DD-RSH-CAM gives interstitial Co in GaAl7N8 (Cm) (an ordered alloy) (remark: a lower state may be missing; a charge may not be stable; a further charge may be stable; this method missed its lab check) a lowest stable charge state of -2 e.